A Mo-for-Ti substitution in tetragonal strontium titanium oxide in #140 (charge +1, spin 1/2, about C1 symmetry, nucleus: Mo with 6 O at 1.86 to 2.02 Å, part of the defect and with the most spin) was studied in PBEsol on HSE06 geometries (remark: transition-metal guests' couplings missed their lab check; some of the distortion may be the host's own; the orbital term is left out, and may be large), where its a_iso for molybdenum-95 equals 44.5 MHz and its anisotropic ⁹⁵Mo hyperfine constant b (A∥ = a + 2b) equals 21.3 MHz.
Ni on Si's site at the Si core of the Frank partial of vacancy type in SiC (carborundum) in #186 (4H polytype, Burgers vector 1/4[0001], line along ⟨11-20⟩, fault plane (0001), lowest core structure found, one defect per 12.3 Å of line) was studied in HSE06 on r2SCAN geometries (remark: the same calculation in r2SCAN missed its lab check in Si; the clean core has a lower form, which was corrected for), where its binding energy to the dislocation (positive = attractive) at a Fermi level 0.59 eV above the VBM equals 3.00 eV and its binding energy to the dislocation (positive = attractive) at a Fermi level 2.27 eV above the VBM equals 2.35 eV.
Within r2SCAN on HSE06 geometries, a Ge–Ca defect pair (Ge_Ga–Ca_Ga) in β-gallia (charge +1, spin 1/2, on the Ga site with 4 O at a mean 1.84 Å and the Ga site with 6 O at a mean 2.00 Å, about C1 symmetry, nucleus: Ga with 6 O at 1.93 to 2.07 Å, 2.07 Å from the atom with the most spin) is found to have a ⁶⁹Ga quadrupole coupling constant of 12.5 MHz and a spin density integrated over the atom's Voronoi cell of -0.006 electrons.
Within RPBE//rev-vdW-DF2, the reaction Si3H8* → SiH3SiH2SiH2* + H* on Co/Si-terminated CoSi(100) precovered with 13.7 Si per nm² (1.17 nm² cell) (remark: it binds differently on the clean surface; the clean surface's value is doubtful) is found to have a coverage-induced shift of the transition-state energy from its clean-surface value, both relative to the gas phase of 3.06 eV.